Computed values

formula & symmetry & functional & magnetic moment [μB per atom] \\
\hline
VBr2Cl & Cmcm & r2SCAN+U+rVV10 & 0.00 \\
CuFe₃Pd₁₂ & P4/mmm, No. 123 & DFT (r2SCAN) & 0.88 \\
Ba₃N₆Np₂ & I4/mmm, No. 139 & DFT (r2SCAN) & 0.04 \\
Fe₂MgPd₈ & C2/m, No. 12 & DFT (r2SCAN) & 0.77 \\